First-principles data

gas-phase ion-pair formation e⁻ + TaEtCl → TaCl⁻ + C2H5⁺ + e⁻ | ωB97M-V//ωB97X-D3(BJ) (remark: not checked against measurements; a ground state's spin is unsure) | thermodynamic threshold (T = 0 K) 10.04 eV
single gas-phase pair of neutral Cu and Lu atoms, most stable electronic state found, E = 0 for the dissociated atoms | scalar-relativistic ωB97M-V (remark: not checked against measurements) | interaction energy at a separation of 0.8 Å 398.2 eV | interaction energy at a separation of 0.9 Å 232.2 eV | interaction energy at a separation of 1 Å 140.1 eV | interaction energy at a separation of 1.1 Å 86.02 eV | interaction energy at a separation of 1.2 Å 53.20 eV | interaction energy at a separation of 1.3 Å 33.05 eV
anatase TiO2 with 2 V for Ti and 2 N for O in 8 formula units, lowest arrangement found, stress-free, space group P21 | r²SCAN+rVV10 (remark: not checked against measurements) | N weight at the valence band maximum (VBM) 0.41 | O weight at the valence band maximum (VBM) 0.35 | V weight at the valence band maximum (VBM) 0.18 | Ti weight at the valence band maximum (VBM) 0.06 | Ti character of the CBM 0.72 | V character of the CBM 0.19
c-BN, O-on-N substitution, lowest-energy configuration for each charge state | DD-r²SCAN (remark: not checked against measurements) | E(−/+) - E$_{VBM}$ 5.93 eV | pressure coefficient of the (+1/-1) charge transition level with respect to the valence band edge 13 meV/GPa | pressure coefficient of E$_{C}$ − ε(+1/-1) -10 meV/GPa
OH-covered m-ZrO$_{2}$($\bar{1}$11) with 4.5 nm⁻² bridge-bonded OH, after one-for-one Cl-for-OH exchange of 0.8 OH nm⁻², reaction OH(surface) + 1/2 Cl2(g) → Cl(surface) + 1/2 O2(g) + 1/2 H2(g), surface unit cell of 1.33 nm² | r²SCAN+rVV10 (remark: not checked against measurements) | average reaction energy from zero to this coverage 0.89 eV
polar orthorhombic (Pca21) HfO2 with Si on 6.25% of the cation sites, (001) film at -2% biaxial strain, one quasi-random Hf30Si2O64 cell, single domain, axis 1 the long one and 3 along the polarization as counted from fluorite | PBEsol (remark: not checked against measurements) | substrate-clamped piezoelectric constant d$_{33}$,f in the out-of-plane direction -2.36 pm/V
splitting of adsorbed HN(CH$_{3}$)$_{2}$ into adsorbed N(CH$_{3}$)$_{2}$ and one hydrogen adatom on the silicon-terminated (10$\bar{1}$1) plane of hexagonal MoSi$_{2}$ | RPBE//rev-vdW-DF2 (remark: not checked against measurements) | Δ$_{r}$E for separately adsorbed species -0.13 eV
amorphous Si$_{3}$N$_{4}$ with surface densities of 4.3 NH$_{2}$ and 4.3 NH per nm², reaction N-H* + SiH2(NEt2)2 → N-SiH2(NEt2)* + HNEt2 (SiH2(NEt2)2 = bis(diethylamino)silane), 2.33 nm² surface unit cell | optB88-vdW//r²SCAN+rVV10 (remark: r2SCAN+rVV10 missed its lab check on barriers; its edge-sharing tetrahedra may be unusually reactive; one patch of a glass that a learned potential made; the slab has a lower form) | transition-state energy relative to the adsorbed state 1.44 eV | transition-state level, with the zero of energy at the separated reactants 0.32 eV
HfO2 in Pca21, interstitial P, in the lowest form on its migration path | HSE06 (remark: a rival form or path lies close; not checked against measurements) | relaxation volume in charge state -1 with the Fermi level at the valence band maximum 21.8 Å3 | trace of the relaxation volume tensor for q = -1, E$_{F}$ at the CBM 20.4 Å3
CH$_{3}$CHO on CsCl-type RuSi(110) terminated by both Ru and Si | detailed balance with unit sticking on optB88-vdW//rev-vdW-DF2 (remark: the same calculation in rev-vdW-DF2 missed its lab check on binding energies) | log10 k$_{des}$ (s⁻¹) at 200 °C 9.6 | log10 k$_{des}$ (s⁻¹) at 300 °C 11.0 | log10 k$_{des}$ (s⁻¹) at 400 °C 11.9
the aqueous cleavage of the B-N bond of B(OH)2-NHB(NH2)2 (a cluster model of boron nitride) by HF, 3 further explicit waters, etchant at 1 mol/L, associative path | ωB97M-V/C-PCM//B3LYP-D4 (remark: this method missed its lab check) | reactant-complex free energy at 25 °C, referenced to the free reactants 22.0 kJ/mol | relative Gibbs energy of TS1 (B-F formation, 25 °C, separated reactants taken as zero) 70.4 kJ/mol | relative Gibbs energy of the intermediate adduct (25 °C, separated reactants taken as zero) -3.2 kJ/mol | Gibbs energy at 25 °C of the second transition state, where the boron–nitrogen bond breaks, referenced to infinitely separated reactants 14.8 kJ/mol | Gibbs free energy of the product complex relative to the separated reactants at 25 °C -9.9 kJ/mol
beta-Ga$_{2}$O$_{3}$, pair made of an interstitial H atom and a vacant O site, 3-fold Ga-coordinated O site, mean distance 1.91 Å, total magnetic moment 0 μB for q = +3 and 1 μB for q = +2, metastable configuration for q = +3 | HISS + one-dimensional multiphonon theory with HSE06 coupling (remark: it has rearranged away from the named sites; one charge is never the lowest (negative U); the pair isn't bound at some charges; one vibration describes it poorly; from an extrapolated curve; near or past the s-wave limit, so it only shows fast capture; such values missed their lab check badly, and real capture can be far faster) | electron capture cross section by direct multiphonon emission at 300 K for the defect in charge state +3 3.3e-12 cm²
perovskite BaTiO$_{3}$:Al,F (1 Al_Ti + 1 F_O per 8 f.u.), most stable configuration found, cell and ions fully relaxed, Cm symmetry | DD-PBE0 on r²SCAN+rVV10 geometries (remark: not checked against measurements) | computed E$_{gap}$ 3.43 eV
zincblende AlN with 8.33% Sc cation substitution, σ = 0, single SQS configuration, Al$_{44}$Sc$_{4}$N$_{48}$ | LDA (remark: not checked against measurements) | E − E$_{wz}$ 57.0 meV per formula unit
P substituting for Co at the Σ5 (310)[001] symmetric tilt grain boundary in fluorite CoSi2, solute coverage 1.12 atoms/nm² | LAK + Landauer transport (remark: the same calculation in r2SCAN missed its lab check on pure metals' clean boundaries; a lower structure may exist; may not be converged) | added area-specific resistance vs. the undoped boundary 0.35 fΩ m² | resistance–area product (RA) 2.83 fΩ m² | mean electron reflectance 69.0 % | ballistic Landauer conductance per unit area 0.2441 ×10¹⁵ S/m²
single gas-phase pair of neutral Tc and Ta atoms, lowest state found, a positive value means Ta is the positive end of the dipole | scalar-relativistic r²SCAN | dipole at 0.35 Å internuclear separation -0.09 D | dipole at 0.4 Å internuclear separation -0.65 D | dipole at 0.45 Å internuclear separation -0.84 D | dipole at 0.5 Å internuclear separation -0.64 D | dipole at 0.6 Å internuclear separation 0.69 D | dipole at 0.7 Å internuclear separation 0.12 D
GaAs, pair made of an interstitial H atom and a N-on-As substitution, lowest-energy configuration for each charge state | HSE06 | ΔE$_{form}$ at ε$_{vol}$ = -1.5% (hydrostatic), q = +1, E$_{F}$ at VBM -63 meV | ΔE$_{form}$ at ε$_{vol}$ = +1.5% (hydrostatic), q = +1, E$_{F}$ at VBM 58 meV | formation energy relative to the unstrained crystal at -2% biaxial strain in the (001) plane, most stable orientation, defect charge +1, Fermi energy at the valence band edge -36 meV | formation energy relative to the unstrained crystal at +2% biaxial strain in the (001) plane, most stable orientation, defect charge +1, Fermi energy at the valence band edge 209 meV | E$_{form}$(ε = -1%) − E$_{form}$(ε = 0), uniaxial σ ∥ [110], q = +1, E$_{F}$ = E$_{V}$, lowest-energy orientation -4 meV | E$_{form}$(ε = +1%) − E$_{form}$(ε = 0), uniaxial σ ∥ [110], q = +1, E$_{F}$ = E$_{V}$, lowest-energy orientation 13 meV
reactant complex of the gas-phase reaction Si(CH3)3(NHSi(CH3)3) + cyclo[OSiH2OSiH2] → Si(CH3)3(NHSiH2OSiH2OSi(CH3)3), singlet; second reactant: a molecular model of a siloxane ring of two Si; surface modeled: silica | PBE0-D3(BJ)//ωB97X-D3(BJ) (remark: not checked against measurements) | ΔH(298 K) relative to separated reactants -27.7 kJ/mol
gas-phase ion-pair formation e⁻ + Ga(CH2Ph)Cl2 → Ga(CH2Ph)Cl⁺ + Cl⁻ + e⁻ | r²SCAN-D4//ωB97X-D3(BJ) (remark: not checked against measurements) | thermodynamic threshold (T = 0 K) 7.50 eV
molybdenum growth via MoCl$_{4}$(gas) + 4/3 (CH$_{3}$)$_{3}$CNH$_{2}$(gas) → Mo(solid) + 4/3 CH$_{3}$C(CH$_{2}$)CH$_{3}$(gas) + 2/3 N$_{2}$(gas) + 4 HCl(gas) | RPBE//rev-vdW-DF2 (remark: this method missed its lab check, putting depositions too far uphill) | reaction energy from total electronic energies 2.23 eV | reaction free energy at 200 °C with each gas at 1 bar -0.64 eV | reaction free energy at 300 °C with each gas at 1 bar -1.14 eV | reaction free energy at 400 °C with each gas at 1 bar -1.63 eV
Si-Cl acid hydrolysis of SiH$_{2}$(SiH$_{3}$)-Cl with H$_{3}$O⁺ (halogen-etched Si cluster model, aqueous), explicit solvation by 3 further H2O, 1 mol dm⁻³ etchant, by an associative mechanism | LC-ωPBE-D3(BJ)/SMD//B3LYP-D4 (remark: this method missed its lab check; no saddle was found, so a constrained structure stands in for it; probably too high, as the hydronium must stay beside the bond) | relative Gibbs energy of TS1 (Si-O formation, 25 °C, separated reactants taken as zero) 52.1 kJ/mol
aqueous equilibrium [Ce(SO4)(H2O)7]⁺ + SO4²⁻ ⇌ [Ce(SO4)2(H2O)6]⁻ + H2O, ligand, in any protonation state: sulfate | ωB97M-V/SMD//B3LYP-D4 with no outer waters (remark: this method missed its lab check; the method's mean absolute error on like measurements is 8.1 log units) | log10 of the complex formation constant at 25 °C 9.0 | ΔG° of reaction at 25 °C -51.5 kJ/mol
alpha-quartz SiO$_{2}$, pair made of a F-on-O substitution and a F-on-O substitution, charge -1, spin 1/2, about C1 symmetry, nucleus: Si with 1 F at 1.65 Å, 2 O at 1.70 Å and 1 Si at 2.35 Å, part of the defect and with the most spin | DD-PBE0 on HSE06 geometries (remark: this charge is never the stable one) | N↑ − N↓ in the atom's Voronoi cell 0.444 electrons
free-standing wz-ZnO(10$\bar{1}$0) (bulk space group P6_3mc, thickness of 6 cation layers), clean surface, 2×1 supercell | r²SCAN+rVV10 (remark: not checked against measurements) | cation Bader charge averaged over cation layer 1 on both sides (layer 1 = outermost) 1.24 e | cation Bader charge averaged over cation layer 2 on both sides (layer 1 = outermost) 1.26 e | cation Bader charge averaged over cation layer 3 on both sides (layer 1 = outermost) 1.27 e
the reaction TaF2* → TaF* + F* on N-terminated ε-TaN(10-11) | rev-vdW-DF2 (remark: this method puts whole depositions too far uphill) | Δ$_{r}$E for separately adsorbed species -0.15 eV
GaN (P63mc) with Sn on 2.78% of the Ga sites (1.2×10²¹ cm⁻³), periodic array of neutral dopants, at the undoped r2SCAN lattice, no spin-orbit coupling | HSE06 on r²SCAN geometries (remark: not checked against measurements) | Fermi level relative to the conduction band minimum in the rigid-band model of the undoped host with the same number of electrons 1.329 eV | N(E$_{F}$) of the undoped host with rigid bands filled to the same electron concentration 2e+21 per eV per cm³
ZrO$_{2}$ with the monoclinic P21/c structure, Y acceptors on 6.25% of the cation sublattice, O-site vacancies (1.56%) providing charge compensation, film constrained in plane to the (001) net of the polar phase, biaxially strained by -1%, own lowest-energy orientation, alloy modeled by one Zr$_{30}$Y$_{2}$O$_{63}$ SQS | r2SCAN (remark: not checked against measurements) | energy difference from the polar Pca2_1 film, E − E$_{film}$(Pca2_1) -28.6 meV per formula unit
gas-phase reaction SiH3(SMe) → SiH2 + MeSH | ωB97M-V//PBE0-D3(BJ) (remark: not checked against measurements) | reaction enthalpy ΔH$_{r}$ at T = 298 K 272.7 kJ/mol | free energy change ΔG for the reaction at 298 K, 1 bar 228 kJ/mol | free energy change ΔG for the reaction at 500 K, 1 bar 197 kJ/mol | free energy change ΔG for the reaction at 700 K, 1 bar 167 kJ/mol
clean Si(111)-2×2 with adatoms, band of the wag of SiH2 bonded to C and Si (mixed with the rock of CH3 bonded to Si; Si-C stretch of CH3 bonded to Si; one mode per cell) at the reacting site after the step SiH3CH3(g) → SiH2CH3* + H* (at an adatom and the nearest rest atom (bare Si and bare Si)), 1.5 nm² supercell | rev-vdW-DF2 (remark: not checked against measurements; the product may have lower forms) | IR intensity per cell from the dynamic dipole normal to the surface 3.9 km/mol
cubic Cu in Fm$\bar{3}$m, no. 225, vacancy-assisted Fe migration, substituting for Cu, as a complex with a vacant Cu site | optB86b-vdW on r²SCAN geometries (remark: the same calculation in r2SCAN missed its lab check on differences between solutes) | intrinsic diffusion activation energy (equilibrium vacancies) 1.92 eV | activation energy of diffusion at a fixed vacancy concentration 0.78 eV
gas-phase dissociative attachment (e + Zn(SH)$_{2}$ → SH⁻ + Zn(SH)) | r²SCAN-D4//ωB97X-D3(BJ) (remark: not checked against measurements) | thermodynamic threshold (T = 0 K) 1.31 eV
amorphous ternary oxide containing indium and zinc in a mole ratio of 1 to 2, O atom (bonded to 1 In and 3 Zn; 2.83 Å from the defect) at an O vacancy (charge +2; the missing O was bonded to 2 In and 2 Zn; nearest metals In at 2.2 Å, Zn at 2.3 Å, Zn at 2.4 Å, In at 2.6 Å and Zn at 3.4 Å) | r2SCAN (remark: not checked against measurements; a learned potential made the glass; includes a lasting rearrangement of the glass; without the cell's charged background, about 0.2 eV higher per unit of positive charge; with the core hole its sign may differ) | O 1s binding energy shift in the initial-state approximation, relative to the O mean in the pristine film 0.21 eV | initial-state O 1s core-level shift (CLS) from the same atom's binding energy in the pristine structure 0.43 eV